Calculated properties

According to r²SCAN-D4//ωB97X-D3(BJ), gaseous RhOF⁻ (quartet, anion of: fluorooxorhodium) (remark: the doublet is spin-contaminated, so the true gap may differ much) has an electronic energy of the doublet relative to the quartet of 0.15 eV.